Simulation summary

* FeCo2Ga3 (P4/mmm): vdW-DF2 (remark: doubtful: the cell isn't fully relaxed) net magnetic moment 0.09 μB/atom
* Au2SnBi (P-3m1): r2SCAN meta-GGA computed band gap 0.00 eV
* Cu4SiGeTe6 (Cm), -2.4% (100) biaxial strain: HSE12s computed band gap 0.00 eV
* WCo3 (P-6m2): HSE06 hybrid DFT (remark: doubtful: it relaxed to a cell whose proportions differ from the given one's by over 8%) computed band gap 0.00 eV
* Sr3Ca3Pb10 (C2): r2SCAN+SOC computed band gap 0.00 eV
* La4GeSi3 (Pmm2), -0.75% (001) biaxial strain: r2SCAN meta-GGA longest distance from La to its first shell of neighbours 3.330 Å, strain normal to the (001) plane 0.437 %
* Hf2Sn3S6Se4 (P3m1), at 1 GPa: HSE06+D3 computed smallest direct gap 1.972 eV, hole mass (harmonic mean over directions) 0.332 m_e
* Hg5Se4Te (R3m): SevenNet-0 (machine-learned potential) (remark: without LO-TO splitting) highest zone-center phonon frequency 158 cm-1
* H8TiAs2F6 (P-3m1): HSE06+D3 volume 11.6 Å³/atom
* CrFCl2 (Immm): r2SCAN+rVV10 (remark: doubtful) mean electron effective mass 1.21 m_e
* CeAs5 (P21/m): r2SCAN meta-GGA net magnetic moment 0.14 μB/atom
* TiTa4Re5 (P4/mmm): r2SCAN meta-GGA (remark: doubtful) elastic constant C33 493.9 GPa